{"formula": "the reaction CHCHO* → C2H2* + O* on Ru(10-15)", "xc": "harmonic transition-state theory on r2SCAN+rVV10//rev-vdW-DF2", "remark": "the same calculation in rev-vdW-DF2 missed its lab check on barriers", "log10 of the forward rate constant in s⁻¹ at 200 °C": 5.8, "log10 of the forward rate constant in s⁻¹ at 300 °C": 7.0, "log10 of the forward rate constant in s⁻¹ at 400 °C": 7.9, "log10 of the site-normalized backward rate constant in s⁻¹ at unit coverages, 300 °C": -4.4}
{"formula": "the reaction N2H4* + Br* → NH2NH* + HBr* on Mo(111)", "xc": "harmonic transition-state theory on r2SCAN+rVV10//rev-vdW-DF2", "remark": "the same calculation in rev-vdW-DF2 missed its lab check on barriers", "log₁₀(k1/s⁻¹), forward step, per site with θ = 1 for each adsorbed reactant, T = 200 °C": -3.4, "log₁₀(k1/s⁻¹), forward step, per site with θ = 1 for each adsorbed reactant, T = 300 °C": -0.4, "log₁₀(k1/s⁻¹), forward step, per site with θ = 1 for each adsorbed reactant, T = 400 °C": 1.6, "log10 of the site-normalized backward rate constant in s⁻¹ at unit coverages, 300 °C": 11.2}
{"formula": "the reaction cyclo[CCCH2CH2CCCH2CH]* + O* → cyclo[CCCH2CHCCCHCH2]* + OH* on Rh(211)", "xc": "harmonic transition-state theory on RPBE//rev-vdW-DF2", "log₁₀(k1/s⁻¹), forward step, per site with θ = 1 for each adsorbed reactant, T = 200 °C": -1.5, "log₁₀(k1/s⁻¹), forward step, per site with θ = 1 for each adsorbed reactant, T = 300 °C": 1.0, "log₁₀(k1/s⁻¹), forward step, per site with θ = 1 for each adsorbed reactant, T = 400 °C": 2.9, "log10 of the site-normalized backward rate constant in s⁻¹ at unit coverages, 300 °C": 0.1}